{"compound": "tetragonal Bi₄Ag₃MgSr₂", "space_group": "P-4m2", "system": "neutral Mgᵢ center, 30-site supercell, all Δμ = 0 relative to the elemental phases", "method": "r2SCAN+SOC", "remark": "doubtful: it includes the strain energy of another functional's geometry", "formation energy [eV]": 2.3}
{"compound": "orthorhombic SnIn₂Cd₂Sr₈Si₃", "space_group": "Fmm2", "method": "PET-OMAD-S (machine-learned potential)", "transverse speed of sound in a polycrystal [km/s]": 2.079, "elastic Debye temperature [K]": 217.6}